First-principles data

formula; symmetry; theory; result
PtCd4; Im-3m; r2SCAN; "Pt 5d electron count per atom (filled states) 9.4; centre of gravity of the occupied Pt 5d states with respect to the Fermi energy -3.22 eV; Cd 4d electron count per atom (filled states) 10; centre of gravity of the occupied Cd 4d states with respect to the Fermi energy -8.93 eV"
BaMg2NiGa; P4/mmm; r2SCAN; "Ba 5p electron count per atom (filled states) 6.0; centre of gravity of the occupied Ba 5p states with respect to the Fermi energy -13.99 eV; Ni 3d electron count per atom (filled states) 9.0; centre of gravity of the occupied Ni 3d states with respect to the Fermi energy -2.12 eV; Ga 4s electron count per atom (filled states) 1.6; centre of gravity of the occupied Ga 4s states with respect to the Fermi energy -6.14 eV"
Sr2Mg6In3; P-62m; r2SCAN; "imaginary part of the dielectric constant due to interband transitions at 3 eV 9.6; imaginary part of the dielectric constant due to interband transitions at 5 eV 2.3"
Zr3ZnS; Cmcm; r2SCAN; "G 40.4 GPa; elastic modulus 109 GPa; Poisson's ratio ν 0.35; ρ 6.26 g/cc; bulk modulus under hydrostatic loading 120 GPa; elastic anisotropy (universal index) 4.0"
YPd3S4; Pm-3n; r2SCAN; compression modulus 116 GPa
Sr2TaNiS5; P21; r2SCAN; "formation energy relative to the convex hull 82 meV/atom; crystal binding energy relative to isolated atoms 4.99 eV/atom; ρ 4.94 g/cc; formation energy per atom including spin-orbit coupling -1.543 eV/atom"
K2NaH3; P-3m1; r2SCAN; ΔE(VB1–VB2) 0.08 eV
Mn2ZrF8; C2/m; r2SCAN+U; "electron effective mass along [010] 12 m₀; electron effective mass perpendicular to the bc plane 12 m₀; me*[001] 15 m₀"